Simulation summary

Q: What does r²SCAN + SOC give for Cs2HgSe2 in Pbam?
A: The magnitude of the valence-band spin splitting is 0.00 meV, the valence-band spin-splitting coefficient α is 0.00 eV Å, the conduction-band spin splitting is 0.00 meV and the k-linear conduction-band spin-splitting coefficient is 0.00 eV Å.

Task: estimate the r²SCAN+rVV10 result for Cs2CuI2Cl4 in I4/mmm, #139.
Answer: avg. Bader charge (Cs) 0.87 e, avg. Bader charge (Cu) 0.92 e, avg. Bader charge (I) -0.03 e and avg. Bader charge (Cl) -0.65 e

Q: What does r²SCAN+rVV10 give for HgGaAlTe2Se2 in C2, #5?
A: The effective mass of electrons is 0.19 m₀.

Q: What does r²SCAN+rVV10 give for La8Ir3AsTe4 in R-3m, #166?
A: The 5d orbital population per La atom (occupied states) is 2.0, the occupied La 5d band center relative to the Fermi level is -2.84 eV, the 4f orbital population per La atom (occupied states) is 0.2, the occupied La 4f band center relative to the Fermi level is -2.26 eV, the 5d orbital population per Ir atom (occupied states) is 8.1 and the occupied Ir 5d band center relative to the Fermi level is -2.56 eV.

Q: What does r2SCAN meta-GGA give for sodium dimolybdate (Na2Mo2O7) in P-1, #2?
A: The m_e* (14° from [111]) is 6.0 m₀, the m_e* (14° from [11−1]) is 6.5 m₀ and the m_e* (23° from [1−11]) is 12 m₀.

Task: estimate the r2SCAN meta-GGA result for MgGaSn2 in Cmmm, #65.
Answer: CIE 1976 lightness 93, a* (CIELAB colour) 0.00, yellowness (b*) 2 and C*_ab 2

Q: What does r2SCAN meta-GGA give for Tm2Pt in Pnma?
A: The compression modulus is 82 GPa.

Task: estimate the r2SCAN meta-GGA result for Sr3GaAl3 in C2/m, #12.
Answer: ε″ (interband, 0.5 eV) 32, ε″ (interband, 0.75 eV) 27, ε″ (interband, 1 eV) 23, ε″ (interband, 1.25 eV) 20, ε″ (interband, 1.5 eV) 19 and ε″ (interband, 2 eV) 16

Task: estimate the r2SCAN meta-GGA result for ScIr2Si2 in P4/nmm, #129.
Answer: 3d orbital population per Sc atom (occupied states) 1.8, occupied Sc 3d band center relative to the Fermi level -2.21 eV, 5d orbital population per Ir atom (occupied states) 8.2, occupied Ir 5d band center relative to the Fermi level -3.62 eV, 3p orbital population per Si atom (occupied states) 2.8 and occupied Si 3p band center relative to the Fermi level -4.52 eV

Q: What does r2SCAN meta-GGA give for CsNa2NbO4 in I-42m?
A: The V/N is 18 Å^3/atom.

Task: estimate the r2SCAN meta-GGA result for Sc4AuAl3 in P4/mmm, #123.
Answer: ΔE_f -0.6 eV/atom

Q: What does r2SCAN meta-GGA give for HfPdAl in P-62m?
A: The magnitude of e²qQ/h at the Al site is 3.27 MHz and the maximum aluminum nuclear quadrupole resonance (NQR) frequency is 0.934 MHz.

Q: What does r2SCAN meta-GGA give for CaCrIn5 in P4/mmm, #123?
A: The 3d orbital population per Cr atom (occupied states) is 5.0, the occupied Cr 3d band center relative to the Fermi level is -1.92 eV, the 5s orbital population per In atom (occupied states) is 1.2, the occupied In 5s band center relative to the Fermi level is -5.34 eV, the 5p orbital population per In atom (occupied states) is 2.1 and the occupied In 5p band center relative to the Fermi level is -2.79 eV.

Task: estimate the r²SCAN+rVV10 result for Co2PtSe6 in C2/m.
Answer: average interband ε₂ between 800 and 2500 nm 18

Task: estimate the r2SCAN meta-GGA result for NdCo2As2 in I4/mmm.
Answer: average atomic basin volume of neodymium from Bader analysis 19.0 Å^3, average atomic basin volume of cobalt from Bader analysis 12.5 Å^3 and average atomic basin volume of arsenic from Bader analysis 19.2 Å^3

Q: What does r²SCAN+rVV10 give for C8H12ClNO6 in P-1, #2?
A: The E above hull is 452 meV/atom, the cohesive energy E_c is 4.34 eV/atom and the theoretical density is 1.74 g cm⁻³.